Calculated properties

Calculations on AlNaSi2 (I-42d, #122) with r2SCAN yield a net moment of 0.00 μB/atom. With r2SCAN, we obtain for Zr3Fe8Si (R-3m) a density of 7.29 g/cm³, an energy above competing phases of 46 meV/atom, a cohesive energy of 5.16 eV/atom and a states at Fermi level of 0.61 per eV per atom. With r2SCAN+rVV10, we obtain for CuLiTe2 (Pmm2, #25) a highest plasma frequency of any direction of 8.12 eV and a difference between the highest and the lowest plasma frequency of 6.64 eV. Calculations on layered RhLiO2 (temperature: 300) with Boltzmann equation in r2SCAN yield a mean lattice thermal conductivity in r2SCAN at 300 K of 6.3 W/(m K), a lattice thermal conductivity in its worst direction at 300 K by the Boltzmann equation in r2SCAN of 2.76 W/(m K), a ratio of the best direction's lattice thermal conductivity to the worst's at 300 K by the Boltzmann equation in r2SCAN of 2.92, a mean width of the phonons, as a share of their frequency, at 300 K by the Boltzmann equation in r2SCAN of 6.3 % and a share of the lattice thermal conductivity that is tunnelling between modes at 300 K by the Boltzmann equation in r2SCAN of 5 %. Calculations on RbNaZn2P2 (Pmma) with rev-vdW-DF2 yield a net moment of 0.00 μB/atom. With r2SCAN, we obtain for OsLuB2 (Pnma, #62) a density of 13.50 g/cm³, an energy above competing phases of -4 meV/atom, a cohesive energy of 6.89 eV/atom and a states at Fermi level of 0.34 per eV per atom. With r2SCAN, we obtain for Ti2CN (I4_1/amd, #141) an energy of formation of -1.51 eV/atom. With r2SCAN+rVV10, we obtain for GaInS (P-3m1, #164) a width of the hyperbolic range of photon energy of 0.00 eV, a chroma C* of 16, a lightness L* of 79, a redness a* of 2, a yellowness b* of 15 and a least plasma energy over polarisations of 2.96 eV. Calculations on Cu2Ca (Imma, #74) with anisotropic Eliashberg theory in PBEsol yield a superconducting temperature by anisotropic Eliashberg theory of 0.0 K. With r2SCAN, we obtain for RbF (F-43m, #216) a net moment of 0.00 μB/atom. Calculations on Zn2NH2As (Cmcm, #63) with r2SCAN yield a theoretical band gap of 0.17 eV. Calculations on PdKH4 (P4/mmm, #123) with r2SCAN+rVV10 yield a net moment of 0.00 μB/atom. With r2SCAN+rVV10, we obtain for TiK2O3 (Cmcm, #63) (remark: without LO-TO splitting) a top optical phonon of 822 cm-1. Calculations on BeF6 (I4/mmm, #139) with HSE06, on the structure from r2SCAN yield an electronic permittivity in HSE06 of 1.68. With HSE06, we obtain for Ac2SrS2F4 (I4/mmm, #139) a theoretical band gap of 3.13 eV. With r2SCAN, for the best-conducting or the mean polarisation, we obtain for PdMo2Nb7 (R-3m, #166) (wavelength: 633, thickness: 10) an energy of the lowest plasmon for the best-conducting or the mean polarisation of 11.36 eV. Calculations on U5K8Cs2O20 (C2/m, #12) with HSE06 yield a theoretical band gap of 3.82 eV. With r2SCAN, of the electrons alone, at long wavelengths, we obtain for OsRuGe2Si (Pbcn, #60) a refractive index of 4.506 and a birefringence of 0.145. Calculations on ReVSi4 (Cmmm, #65) with r2SCAN yield an energy of formation of -0.44 eV/atom. Calculations on olivine-type Mg2SiS4 (Pnma, #62) with r2SCAN (remark: without LO-TO splitting) yield a top optical phonon of 565 cm-1. Calculations on Pt3LaSi (P4mm, #99) with anisotropic Eliashberg theory in PBEsol yield a superconducting temperature by anisotropic Eliashberg theory of 1.0 K. As measured, it has a superconducting temperature of 0.6 K. With r2SCAN, we obtain for SnPtRhLu (F-43m, #216) a theoretical band gap of 0.00 eV. With r2SCAN, we obtain for YbMgS2 (P3m1) an energy of formation of -1.91 eV/atom. Calculations on AgInTe2 (I-42d) with r2SCAN yield a net moment of 0.00 μB/atom.